[r²SCAN] rutile MgF2 in P42/mnm, interstitial O (remark: the spin is unsure; a lower state may be missing): O site-projected magnetic moment inside the PAW augmentation sphere, defect charge -1 = 0.67 Bohr magnetons